First-principles data

r²SCAN+D3(BJ)-ATM run on BiAlTe3 (bismuth aluminum telluride) (P21/m, no. 11), (010) surface plane, 12.4-Å-thick slab finished: ionization energy = 5.37 eV
HSE06 run on MgCdZnSe3 (Imm2), (010) surface, 4.2 Å film finished: ionization energy = 6.51 eV